| formula | space group | system | functional | remark | theoretical band gap [eV] |
|---|---|---|---|---|---|
| zirconium tin sulfide (ZrSn3S8) | C2/m | +0.5% uniaxial strain along [010] | PBE0@PBE | doubtful: the k-points may have missed a band edge, or a crossing of bands | 1.57 |
| Pd3Ag | I4/mmm | - | GGA-PBEsol | - | 0.00 |